Simulation summary

We ran DD-r2SCANH with spin-orbit coupling on ReYLi2O6 (R3, #146) and found that its theoretical band gap is 4.07 eV.
We ran r²SCAN on Ca4AsCl5 (Cmmm, #65) and found that its theoretical band gap is 2.17 eV.